Calculated properties

Sr₃As₄ (space group Fdd2)
functional: GGA-PBEsol
directional harmonic mean hole mass ⟨1/mh*⟩⁻¹: 0.900 m_e

ordered Sc₀.₈In₀.₂N (space group R3̄m), (0001)-plane biaxial strain: +1%
functional: GGA-PBEsol
directional harmonic mean hole mass ⟨1/mh*⟩⁻¹: 0.527 m_e
energy relative to the unstrained structure: 3.184 meV per atom
mean in-plane stress σ∥ (positive = tensile): 4.585 GPa